compound  case  method  remark  result
gas-phase ion-pair formation e⁻ + Ru(allyl) → Ru⁺ + allyl⁻ + e⁻  -  B2GP-PLYP-D3(BJ)//ωB97X-D3(BJ)  not checked against measurements; an atom's spin-orbit lowering may be too small  thermochemical threshold energy at 0 K 9.56 eV
Ta(NMe2)5 adsorbed on Si(100)-(2×1), with one OH and one H on each dimer, and every OH on the same side of the row  coverage 0.85 per nm², intact  HSE06-D3//r2SCAN+rVV10  not checked against measurements  adsorption energy (negative if bound) -0.93 eV
reaction Ti(N(CH3)2)4* → Ti(N(CH3)2)3* + N(CH3)2* on Si-terminated C54-TiSi2(111) precovered with 8.8 Si per nm²  1.82 nm² surface supercell  r2SCAN+rVV10//rev-vdW-DF2  the same calculation in rev-vdW-DF2 missed its lab check on clean surfaces' barriers; the barrier may be far too high, as the path may not begin at the reactant's lowest pose; the search may have missed a lower arrangement of the layer; DFT didn't follow the whole path  activation barrier from the adsorbed reactant 1.04 eV; energy of the transition state relative to the gas-phase reactant -0.84 eV
rutile cell of 8 TiO2 formula units with 2 Ti replaced with Al and 1 O atom removed  single SQS, relaxed to zero stress  HSE06 on r2SCAN+rVV10 geometries  not checked against measurements  energy relative to 0.75 rutile TiO2 + 0.125 corundum Al2O3 207.7 meV per formula unit
a-InGaZnO4 model prepared by cooling at 3 K/ps  Ga atom (bonded to 4 O; 2.40 Å from the defect) at interstitial H (charge -1; as a hydroxyl; nearest metals Ga at 2.4 Å, In at 2.4 Å, Zn at 2.4 Å, In at 2.7 Å and Ga at 3.4 Å)  HSE06 on r2SCAN geometries  such values missed their lab check; a learned potential made the glass; metals trap two of the electrons, and in HSE06 such forms are almost never as stable as charge +1; includes a lasting rearrangement of the glass  quadrupole coupling C_Q of ⁷¹Ga -25.0 MHz
bare TiN(100) slab  reaction [C4H10O3P]* + Mo(PhEt)2 → [C4H10O3P]Mo(PhEt)* + PhEt (Mo(PhEt)2 = bis(ethylbenzene)molybdenum) at a full inhibitor layer of butylphosphonic acid (bound by BuPO3H2 → PC4H10O3* + ½ H2; 5.6 per nm²), 1.78 nm² surface unit cell  r2SCAN+rVV10  not checked against measurements; from a constrained structure, not a true saddle  transition-state energy (relative to the separated reactants) 8.14 eV; activation barrier (from the adsorbed state) 8.65 eV
gaseous MoCp(OMe)  name: (cyclopentadienyl)(methoxo)molybdenum  binary-encounter-Bethe (BEB) theory on Hartree-Fock orbitals with an ωB97M-V threshold  not checked against measurements; Hartree-Fock's electronic state may differ from DFT's  electron-impact ionization rate coefficient (Maxwellian electrons, kT = 2 eV) 1.4e-15 m³/s; electron-impact ionization rate coefficient (Maxwellian electrons, kT = 3 eV) 7.4e-15 m³/s; electron-impact ionization rate coefficient (Maxwellian electrons, kT = 5 eV) 3.6e-14 m³/s; electron-impact ionization rate coefficient (Maxwellian electrons, kT = 10 eV) 1.6e-13 m³/s
freestanding (001)-oriented tetragonal HfO2 (P42/nmc) thin film with a thickness of 8 cation layers  indexing cell: 3.6 × 3.6 × 5.2 Å, adsorbates: none  r2SCAN+rVV10  not checked against measurements  effective coordination number in cation layer 1 (counted from the surface, mean of both faces) 4.6; effective coordination number in cation layer 2 (counted from the surface, mean of both faces) 5.9; effective coordination number in cation layer 3 (counted from the surface, mean of both faces) 6.4; effective coordination number in cation layer 4 (counted from the surface, mean of both faces) 6.5
gas-phase dissociative electron attachment e⁻ + InMe(iBu) → InMe⁻ + iBu  -  r2SCAN-D4//ωB97X-D3(BJ)  not checked against measurements  thermochemical threshold energy at 0 K 0.62 eV
a-Al2O3 (7.2 OH/nm²)  reaction [C6H4N3]* + MoO2Cl2 → Cl* + [C6H4N3]MoO2Cl at a full inhibitor layer of benzotriazole (bound by benzotriazole + OH* → C6H4N3* + H2O; 3.6 per nm²), less one molecule per cell,, 1.11 nm² surface unit cell  r2SCAN+rVV10  not checked against measurements; from a constrained structure, not a true saddle; one patch of a glass that a learned potential made; the slab has a lower form  transition-state energy (relative to the separated reactants) 0.48 eV; activation barrier (from the adsorbed state) 1.80 eV
adsorbed HCl on Mo(110) with preadsorbed Cl at 8.0 atoms/nm²  1.12 nm² surface supercell  optB88-vdW//rev-vdW-DF2  the same calculation in rev-vdW-DF2 missed its lab check on clean surfaces  adsorption energy (negative if bound) -0.24 eV
gas-phase dissociative electron attachment e⁻ + GaH2(NEtMe) → GaH2⁻ + NEtMe  -  ωB97M-V//ωB97X-D3(BJ)  not checked against measurements  thermochemical threshold energy at 0 K 2.18 eV